r2SCAN gives I trapped at a vacancy of Si in TiSi2 in Cmcm (the lowest of the inequivalent Si sites) (remark: not checked against measurements; the lowest interstitial has a host atom off its site, which may take a high barrier to reach; the small cell strains the interstitial, raising its energy; includes the vacancy's move to another kind of site) a log10 of the vacancy concentration per host atom required to trap 50% of the I at 100 °C of -70.1, a log10 of the vacancy concentration per host atom required to trap 50% of the I at 400 °C of -38.9 and a log10 of the vacancy concentration per host atom required to trap 50% of the I at 800 °C of -24.4.

r2SCAN+rVV10 on rescaled r2SCAN geometries predicts that I bound to the Rh vacancy in Rh1 Si1 in Pnma (remark: not checked against measurements; the lowest interstitial has a host atom off its site, which may take a high barrier to reach; the small cell strains the interstitial, raising its energy) has a log10 of the vacancy concentration per host atom required to trap 50% of the I at 100 °C of -38.4, a log10 of the vacancy concentration per host atom required to trap 50% of the I at 400 °C of -21.4 and a log10 of the vacancy concentration per host atom required to trap 50% of the I at 800 °C of -13.4.